Simulation summary

compound & space group & system & method & remark & result \\
\hline
Ta3AlC2 & P63/mmc & Ge substituting for C, 1 in 16 & HSE06 & - & density of states within about 0.4 eV of the Fermi level 0.153 states/eV per atom \\
tetragonal ULaAs$_{2}$ & P4/mmm & - & MS-PBEl & - & density of states within about 0.4 eV of the Fermi level 1.043 states/eV per atom; spin polarisation near the Fermi level 75.85 %; largest spin moment on one atom 2.434 μB; energy of mixing from UAs and LaAs in the Fm-3m structure 82.42 meV/atom \\
HfIrRhSn & I-4m2 & - & optB88-vdW & doubtful: the average over energy may be far from the value at the Fermi level itself, and can even change the other way & density of states within about 0.4 eV of the Fermi level 0.508 states/eV per atom \\
Ca3Pd2Ag & P4/mmm & neutral Pd vacancy, 24-atom cell & PBEsol & - & density of states within about 0.4 eV of the Fermi level 0.442 states/eV per atom \\
La2BiO2 & I4/mmm & neutral O vacancy, 25-atom cell & r2SCAN & - & density of states within about 0.4 eV of the Fermi level 0.281 states/eV per atom \\
tetragonal RhLa$_{4}$ & I4$_{1}$/amd & neutral La-on-Rh antisite defect, 30-atom supercell & r2SCAN & - & density of states within about 0.4 eV of the Fermi level 1.162 states/eV per atom \\
hexagonal Cu$_{2}$Au & P6$_{3}$/mmc & substitutional Ag impurity at the Au site, 25% Ag-doped & PBEsol+D3(BJ)+SOC & - & density of states within about 0.4 eV of the Fermi level 0.325 states/eV per atom \\
tetragonal Au$_{2}$Nb$_{5}$ & I4/mmm & - & HISS & - & density of states within about 0.4 eV of the Fermi level 0.708 states/eV per atom \\
A15 AuTa$_{3}$ & - & substitutional Lu impurity at the Au site, sublattice concentration 1/8 & r2SCAN+SOC & - & density of states within about 0.4 eV of the Fermi level 0.981 states/eV per atom \\
rhombohedral Cu$_{3}$Sr & R$\bar{3}$m & substitutional Ag impurity at the Cu site (site 1 of 2), sublattice concentration 1/24 & BEEF-vdW & - & density of states within about 0.4 eV of the Fermi level 0.384 states/eV per atom \\
cubic PtFe$_{4}$Hf & F$\bar{4}$3m & - & HSE06 & - & density of states within about 0.4 eV of the Fermi level 0.527 states/eV per atom; spin polarisation near the Fermi level -31.25 %; largest spin moment on one atom 2.883 μB \\
ZrTiMoCu & F-43m & neutral Ti-on-Mo antisite, 32-atom cell & LDA & - & density of states within about 0.4 eV of the Fermi level 0.846 states/eV per atom \\
orthorhombic MoNi$_{2}$Ge$_{3}$ & Pmc2$_{1}$ & - & r2SCAN & - & density of states within about 0.4 eV of the Fermi level 0.297 states/eV per atom \\
orthorhombic Fe$_{2}$LaCaO$_{6}$ & Pmn2$_{1}$ & substitutional Y impurity at the La site, sublattice concentration 1/4 & HSE06 & doubtful: the cell isn't fully relaxed & density of states within about 0.4 eV of the Fermi level 0.094 states/eV per atom; spin polarisation near the Fermi level 100 %; net spin moment of the cell 36 μB; largest spin moment on one atom 3.924 μB \\
La2Pd3AgP4 & C222 & Cu substituting for Pd (4-fold site), 1 in 9 & r2SCAN+SOC & - & density of states within about 0.4 eV of the Fermi level 0.309 states/eV per atom \\
triclinic Ga$_{8}$As$_{3}$Sb$_{5}$ & P1 & neutral Ga vacancy defect (site 6 of 8), 32-atom supercell & PBEsol & - & density of states within about 0.4 eV of the Fermi level 0.235 states/eV per atom \\
rhombohedral Mo$_{2}$VTiO$_{6}$ & R3 & substitutional Hf impurity at the Ti site, sublattice concentration 1/4 & r2SCAN & doubtful: the cells may differ in a second way, such as a distortion that only some of them made, so their differences needn't come from the stated change & density of states within about 0.4 eV of the Fermi level 0.152 states/eV per atom; spin polarisation near the Fermi level 13.57 % \\
WCo3Ni4 & I4/mmm & Mn substituting for Co (next to 4 Co and 8 Ni), 1 in 12 & PBEsol & - & density of states within about 0.4 eV of the Fermi level 1.107 states/eV per atom; spin polarisation near the Fermi level -27.74 %; net spin moment of the cell 18.65 μB; largest spin moment on one atom 2.994 μB \\
tetragonal dichromium boride & - & substitutional Cu impurity at the Cr site, sublattice concentration 1/16 & HSE06 & - & density of states within about 0.4 eV of the Fermi level 0.430 states/eV per atom \\
LaScRhSi2 & I-4m2 & - & HSE06 & - & density of states within about 0.4 eV of the Fermi level 0.341 states/eV per atom \\
trigonal BiSn$_{2}$Ba$_{3}$O$_{9}$ & P$\bar{3}$m1 & - & HSE06 & - & density of states within about 0.4 eV of the Fermi level 0.076 states/eV per atom \\
monoclinic Nb$_{3}$B$_{4}$ & C2/m & - & r2SCAN+rVV10 & - & density of states within about 0.4 eV of the Fermi level 0.286 states/eV per atom \\
CrRhPtPd & Pm & neutral Pd vacancy, 32-atom cell & PBEsol & - & density of states within about 0.4 eV of the Fermi level 1.013 states/eV per atom; spin polarisation near the Fermi level -0.37 %; net spin moment of the cell 0.130 μB; largest spin moment on one atom 1.663 μB \\
tetragonal NiCo$_{2}$ScC & P4/mmm & neutral Ni vacancy defect, 30-atom supercell & LDA & - & density of states within about 0.4 eV of the Fermi level 0.619 states/eV per atom \\